{"compound": "CaNi2Ga", "space_group": "P63/mmc", "method": "r²SCAN+rVV10", "magnetization M [μ_B/atom]": 0.0}
{"compound": "LiTaOS", "space_group": "R-3m", "method": "r²SCAN", "magnetization M [μ_B/atom]": 0.0}
{"compound": "BaIrSi", "space_group": "P4/nmm", "method": "GGA-PBE", "magnetization M [μ_B/atom]": 0.0}
{"compound": "Na2WO4", "space_group": "C2/c", "method": "GGA-PBE", "magnetization M [μ_B/atom]": 0.0}
{"compound": "MnCuZn", "space_group": "I4mm", "method": "GGA-PBE", "magnetization M [μ_B/atom]": 0.0}
{"compound": "Li2Cu3AlO6", "space_group": "C2/m", "method": "r²SCAN", "magnetization M [μ_B/atom]": 0.0}
{"compound": "CNSI", "space_group": "P21", "method": "r²SCAN+D4", "magnetization M [μ_B/atom]": 0.0}
{"compound": "KTlH2S2", "space_group": "I4/m", "method": "r²SCAN", "magnetization M [μ_B/atom]": 0.0}
{"compound": "GdMgAu2", "space_group": "Fm-3m", "method": "r²SCAN+rVV10", "remark": "the magnetic order is undecided", "magnetization M [μ_B/atom]": 0.0}
{"compound": "OsTeBr", "space_group": "P-3m1", "method": "r²SCAN", "magnetization M [μ_B/atom]": 0.0}
{"compound": "Li2MgGa", "space_group": "F-43m", "method": "r²SCAN", "magnetization M [μ_B/atom]": 0.0}
{"compound": "CuNbS3", "space_group": "Pnma", "method": "r²SCAN", "magnetization M [μ_B/atom]": 0.0}
{"compound": "Li2ZnB2O5", "space_group": "P21", "method": "HSE", "magnetization M [μ_B/atom]": 0.0}
{"compound": "B2 HfRh", "method": "GGA-PBE", "magnetization M [μ_B/atom]": 0.0}
{"compound": "HfNb2C3", "space_group": "P-3m1", "method": "r²SCAN", "magnetization M [μ_B/atom]": 0.0}
{"compound": "MnRh2H3", "space_group": "Cmmm", "method": "r²SCAN", "magnetization M [μ_B/atom]": 0.0}
{"compound": "Sr2SeI2", "space_group": "P-3m1", "method": "vdW-DF3-opt2", "magnetization M [μ_B/atom]": 0.0}
{"compound": "Li3Mn2Ga3O8", "space_group": "Pm", "method": "r²SCAN+U", "magnetization M [μ_B/atom]": 0.0}
{"compound": "CsLiMoO4", "space_group": "F-43m", "method": "HSE", "magnetization M [μ_B/atom]": 0.0}
{"compound": "C40 NbSi2", "space_group": "P6422", "method": "r²SCAN", "magnetization M [μ_B/atom]": 0.0}
{"compound": "CoAs2P", "space_group": "Immm", "method": "r²SCAN+rVV10", "magnetization M [μ_B/atom]": 0.0}
{"compound": "Ba2CrUO6", "space_group": "Fm-3m", "method": "r²SCAN", "magnetization M [μ_B/atom]": 0.0}
{"compound": "UAgP", "space_group": "P63/mmc", "method": "GGA-PBE", "magnetization M [μ_B/atom]": 1.0}
{"compound": "NaTiO(PO4)", "space_group": "Cc", "method": "r²SCAN", "magnetization M [μ_B/atom]": 0.0}